At the ωB97M-V/SMD//B3LYP-D4 level, the first intermediate in the aqueous cleavage of the Si-O bond of Si(OSiH3)2(OH)-OH (a cluster model of SiO2) by HF (3 further explicit waters, etchant at 1 mol/L, associative path; at this point: adduct) shows a Si–O(leaving group) Wiberg bond index of 0.68, an IAO net charge q(Si) of the central atom of 1.91 e, an IAO-derived partial atomic charge on the O being displaced of -0.87 e and a Wiberg bond order (WBO) of the new silicon–fluorine bond of 0.48.

According to ωB97M-V/SMD//B3LYP-D4, the first intermediate in the aqueous cleavage of the Si-O bond of SiF3-OSi(CH3)3 (a cluster model of a silylated oxide or low-k film) by HF2⁻ (3 further explicit waters, etchant at 1 mol/L, associative path; at this point: adduct) has a Si–O(leaving group) Wiberg bond index of 0.69, an IAO net charge q(Si) of the central atom of 2.04 e and an IAO-derived partial atomic charge on the O being displaced of -1.00 e.

At the ωB97M-V/SMD//B3LYP-D4 level, the third transition state in the aqueous cleavage of the Si-O bond of Si(OH)3-OH by HF2⁻ (3 further explicit waters, etchant at 1 mol/L, associative path; at this point: Si-O breaks) shows a Si–O(leaving group) Wiberg bond index of 0.22, an IAO net charge q(Si) of the central atom of 1.94 e and an IAO-derived partial atomic charge on the O being displaced of -0.76 e.

According to ωB97M-V/SMD//B3LYP-D4, the intermediate in the aqueous cleavage of the Si-O bond of Si(OSiH3)2(CH3)-OSiH3 (a cluster model of a low-k organosilicate) by NH2O⁻ (3 further explicit waters, etchant at 1 mol/L, associative path; at this point: adduct) has a Si–O(leaving group) Wiberg bond index of 0.66, an IAO net charge q(Si) of the central atom of 1.74 e and an IAO-derived partial atomic charge on the O being displaced of -1.01 e.

At the ωB97M-V/SMD//B3LYP-D4 level, the third transition state in the aqueous cleavage of the Si-O bond of Si(CH3)(OH)2-OSiH3 (a cluster model of a low-k organosilicate) by HF with H3PO4 (3 further explicit waters, etchant at 1 mol/L, its parts already together, associative path; at this point: Si-O breaks) shows a Si–O(leaving group) Wiberg bond index of 0.17, an IAO net charge q(Si) of the central atom of 1.86 e and an IAO-derived partial atomic charge on the O being displaced of -0.87 e.

At the ωB97M-V/SMD//B3LYP-D4 level, the first transition state in the aqueous cleavage of the Si-O bond of Si(OH)3-OB(OH)2 (a cluster model of borosilicate glass) by H3PO4 (3 further explicit waters, etchant at 1 mol/L, associative path; at this point: Si-O forms) shows a Si–O(leaving group) Wiberg bond index of 0.63, an IAO net charge q(Si) of the central atom of 1.92 e, an IAO-derived partial atomic charge on the O being displaced of -0.88 e and a Wiberg index of the developing Si···O bond of 0.22.

According to ωB97M-V/SMD//B3LYP-D4, the 3rd TS for Si-O cleavage with H₂PO₄⁻(aq) as the etching species and the SiF₃-OSiH₃ cluster standing in for SiO₂ (3 further explicit waters, etchant at 1 mol/L, associative path; at this point: 2 H transfers) has a Si–O(leaving group) Wiberg bond index of 0.50, an IAO net charge q(Si) of the central atom of 1.93 e and an IAO-derived partial atomic charge on the O being displaced of -0.98 e.

At the ωB97M-V/SMD//B3LYP-D4 level, the third intermediate in the aqueous cleavage of the Si-O bond of Si(NHSiH3)(OSiH3)(OH)-OSiH3 (a cluster model of silicon oxynitride) by water (3 further explicit waters, in pure water, associative path; at this point: adduct) shows a Si–O(leaving group) Wiberg bond index of 0.33, an IAO net charge q(Si) of the central atom of 1.83 e and an IAO-derived partial atomic charge on the O being displaced of -0.84 e.

According to ωB97M-V/SMD//B3LYP-D4, the second intermediate in the aqueous cleavage of the Si-O bond of Si(OSiH3)F2-OSiH3 (a cluster model of SiO2) by water (helped by H2SO4) (3 further explicit waters, etchant at 1 mol/L, its parts already together, associative path; at this point: adduct) has a Si–O(leaving group) Wiberg bond index of 0.39, an IAO net charge q(Si) of the central atom of 1.98 e and an IAO-derived partial atomic charge on the O being displaced of -0.83 e.

At the ωB97M-V/SMD//B3LYP-D4 level, the first intermediate in the cleavage of the Si–O bond of the SiO₂ cluster model SiF₃-OSi(OH)₃ by HCl in aqueous solution (3 further explicit waters, etchant at 1 mol/L, its parts already together, associative path; at this point: adduct) shows a Si–O(leaving group) Wiberg bond index of 0.59, an IAO net charge q(Si) of the central atom of 1.87 e, an IAO-derived partial atomic charge on the O being displaced of -1.03 e and a Wiberg bond order (WBO) of the new silicon–chlorine bond of 0.53.

According to ωB97M-V/SMD//B3LYP-D4, the second intermediate in the aqueous cleavage of the Si-O bond of Si(OH)3-OZr(OH)3 (a cluster model of a silicate of Zr) by water (helped by H3PO4) (3 further explicit waters, etchant at 1 mol/L, associative path; at this point: adduct) has a Si–O(leaving group) Wiberg bond index of 0.60, an IAO net charge q(Si) of the central atom of 1.87 e and an IAO-derived partial atomic charge on the O being displaced of -0.85 e.

According to ωB97M-V/SMD//B3LYP-D4, the third intermediate in the aqueous cleavage of the Si-O bond of SiF3-OSi(OH)3 (a cluster model of SiO2) by HF with H3PO4 (3 further explicit waters, etchant at 1 mol/L, its parts already together, associative path; at this point: adduct) has a Si–O(leaving group) Wiberg bond index of 0.40, an IAO net charge q(Si) of the central atom of 2.00 e and an IAO-derived partial atomic charge on the O being displaced of -0.87 e.

According to ωB97M-V/SMD//B3LYP-D4, the intermediate in the aqueous cleavage of the Si-O bond of Si(CH3)2F-OSiH3 (a cluster model of a low-k organosilicate) by HF2⁻ (3 further explicit waters, etchant at 1 mol/L, associative path; at this point: adduct) has a Si–O(leaving group) Wiberg bond index of 0.65, an IAO net charge q(Si) of the central atom of 1.73 e and an IAO-derived partial atomic charge on the O being displaced of -0.98 e.

According to ωB97M-V/SMD//B3LYP-D4, the first transition state in the aqueous cleavage of the Si-O bond of SiF3-OAs(OH)2 (a cluster model of arsenic-doped oxide) by H3PO4 (3 further explicit waters, etchant at 1 mol/L, associative path; at this point: Si-O forms) has a Si–O(leaving group) Wiberg bond index of 0.79, an IAO net charge q(Si) of the central atom of 2.04 e, an IAO-derived partial atomic charge on the O being displaced of -0.97 e and a Wiberg index of the developing Si···O bond of 0.23.

According to ωB97M-V/SMD//B3LYP-D4, the fourth transition state in the aqueous cleavage of the Si-O bond of SiF3-OSi(OH)3 (a cluster model of SiO2) by water (helped by NH3) (3 further explicit waters, etchant at 1 mol/L, associative path; at this point: 3 H transfers) has a Si–O(leaving group) Wiberg bond index of 0.47, an IAO net charge q(Si) of the central atom of 1.92 e and an IAO-derived partial atomic charge on the O being displaced of -1.00 e.

At the ωB97M-V/SMD//B3LYP-D4 level, the intermediate in the aqueous cleavage of the Si-O bond of Si(CH3)(OH)2-OSiH3 (a cluster model of a low-k organosilicate) by water (helped by H2PO4⁻) (3 further explicit waters, etchant at 1 mol/L, associative path; at this point: adduct) shows a Si–O(leaving group) Wiberg bond index of 0.46, an IAO net charge q(Si) of the central atom of 1.77 e and an IAO-derived partial atomic charge on the O being displaced of -0.99 e.